Calculated properties

formula & symmetry & theory & theoretical electronic band gap [eV] \\
\hline
Cs$_2$CAs$_2$ & I4/mmm & r2SCAN & 1.64 \\